Simulation summary

Q: What does DD-r2SCAN give for the Ru interstitial (Ruᵢ) in α-alumina in No. 167 (net spin 1 μB at charge +3 and 0 μB at charge +2, in a metastable form at charge +3) (remark: such values missed their lab check)?
A: The relaxation energy in charge state +3, from the equilibrium geometry of charge state +2 is 1.15 eV, the Huang–Rhys factor S for relaxation in charge state +3 from the geometry of charge state +2 is 13, the energy of the effective phonon mode at charge +3, 1D configuration coordinate for the +3/+2 transition is 80 meV, the relaxation energy in charge state +2, from the equilibrium geometry of charge state +3 is 1.18 eV, the Huang–Rhys factor S for relaxation in charge state +2 from the geometry of charge state +3 is 13 and the energy of the effective phonon mode at charge +2, 1D configuration coordinate for the +3/+2 transition is 81 meV.

Task: estimate the rev-vdW-DF2 result for the reaction SiFN(CH3)2* → SiN(CH3)2* + F* on Ni-terminated δ-Ni2Si(100) (axes b < a < c) (remark: not checked against measurements).
Answer: reaction energy at infinite separation of the adsorbed species 0.87 eV

Task: estimate the DD-RSH-CAM result for a Ti-on-Si substitution (Ti_Si) in silicon carbodiimide nitride (Si₂CN₄) in No. 41 (remark: this charge state isn't settled).
Answer: Ti–N nearest-neighbour bond length for charge -2 2.08 Å and off-center displacement of Ti (charge state -2) 0.39 Å

Q: What does r2SCAN meta-GGA give for an O–H defect pair (Oᵢ–Hᵢ) in ordered Hf₀.₅Zr₀.₅O₂ in No. 7 (polar orthorhombic phase, Hf and Zr in alternate (001) planes, charge -3, C1 symmetry, atom: the defect's O, with 2 Zr, 1 Hf, 4 O and 1 H as neighbours)?
A: The single-atom spring constant k_max along the stiffest direction with all other atoms clamped is 25.2 eV/Å², the second-largest eigenvalue of the single-atom Hessian (all other atoms frozen) is 19.5 eV/Å² and the on-site force constant along the softest direction (all other atoms fixed) is 12.1 eV/Å².

Task: estimate the optB88-vdW//rev-vdW-DF2 result for the reaction SiCl2I2* → SiCl2I* + I* on Si-terminated tetragonal WSi2(112) (remark: not checked against measurements; an adsorbate has partly split).
Answer: reaction energy at infinite separation of the adsorbed species -0.65 eV

Task: estimate the r2SCAN-D4//ωB97X-D3(BJ) result for the gas-phase dissociative electron attachment e⁻ + BCl2(OEt) → BCl(OEt) + Cl⁻ (remark: not checked against measurements).
Answer: E_th (thermochemical, 0 K) 1.45 eV

Q: What does r2SCAN+rVV10//rev-vdW-DF2 give for Ti(NH₃)F(ads) → Ti(NH₂)F(ads) + H(ads) on TiN(100) with mixed N/Ti termination (remark: this method puts whole depositions too far uphill)?
A: The reaction energy at infinite separation of the adsorbed species is -1.12 eV.

Q: What does HSE06 on r2SCAN geometries give for an In atom (neighbours O at 2.06, 2.06, 2.06, 2.10 and 2.40 Å; nearest metal In at 3.17 Å; 2.39 Å from the defect) at an O vacancy (charge +2; the missing O was bonded to 3 In; nearest metals In at 1.7 Å, In at 2.3 Å, In at 2.4 Å, In at 3.1 Å and In at 3.3 Å) in a-InGaZnO (In:Ga:Zn = 10:1:1) (remark: such values missed their lab check, which had only other elements; a learned potential made the glass; includes a lasting rearrangement of the glass)?
A: The ¹¹⁵In C_Q is -140 MHz and the asymmetry parameter of the nuclear quadrupole interaction is 0.62.